LiCo3Fe3Si4 (R3m) was studied in WC, where its net magnetic moment equals 0.52 μB/atom.
Within DFT (PBEsol), CdMn2S4 (No. 227) (remark: not the ground state) is found to have a net magnetic moment of 1.12 μB/atom.